r²SCAN with HSE06 band edges run on rhombohedral BTO, Bi_Ti defect (remark: such peaks were too low in GaN; this method missed its lab check on levels) finished: peak photon energy emitted if electron capture by the 0 charge state is radiative = 1.16 eV
r²SCAN with HSE06 band edges + a polaron self-interaction correction run on ZrSiO4 in I41/amd, Ca on Si's site (remark: such peaks were too low in GaN) finished: peak photon energy emitted if electron capture by the -1 charge state is radiative = 2.48 eV
r²SCAN with HSE06 band edges run on monoclinic YAl3N4 in Cm, #8, Cd_Y defect, ordered alloy (remark: such peaks were too low in GaN; this method missed its lab check on levels) finished: peak photon energy emitted if electron capture by the 0 charge state is radiative = 1.97 eV
r²SCAN+rVV10 with HSE06 band edges run on zinc-blende CdTe in F-43m, Ta on Cd's site (remark: such peaks were too low in GaN) finished: peak photon energy emitted if electron capture by the +2 charge state is radiative = 0.89 eV
r²SCAN+rVV10 with HSE06 band edges run on 1T-HfS2 in P-3m1, Co on Hf's site (remark: such peaks were too low in GaN; this method missed its lab check on levels) finished: peak photon energy emitted if electron capture by the 0 charge state is radiative = 1.22 eV
r²SCAN with HSE06 band edges run on HZO in P2_1, #4, Pb_Hf defect, ordered alloy (remark: such peaks were too low in GaN) finished: photoluminescence peak energy for radiative recombination of a valence-band hole with the defect in charge state -2 = 2.06 eV
r²SCAN with HSE06 band edges run on cubic InAl3P4 in P-43m, #215, W_Al defect, ordered alloy (remark: such peaks were too low in GaN) finished: photoluminescence peak energy for radiative recombination of a valence-band hole with the defect in charge state 0 = 1.40 eV
r²SCAN with HSE06 band edges run on tetragonal InAlP2 in P-4m2, #115, Bi_In defect (remark: such peaks were too low in GaN) finished: peak photon energy emitted if electron capture by the +1 charge state is radiative = 1.15 eV
r²SCAN with HSE06 band edges run on magnesium aluminate spinel in Fd-3m, #227, Ag_Mg defect (remark: such peaks were too low in GaN; this method missed its lab check on levels) finished: peak photon energy emitted if electron capture by the 0 charge state is radiative = 3.31 eV
r²SCAN+rVV10 with HSE06 band edges run on zinc-blende gallium antimonide, Mn_i defect (remark: an unsure finite-size correction; a lower state may be missing; such peaks were too low in GaN) finished: photoluminescence peak energy for radiative recombination of a valence-band hole with the defect in charge state +1 = 0.30 eV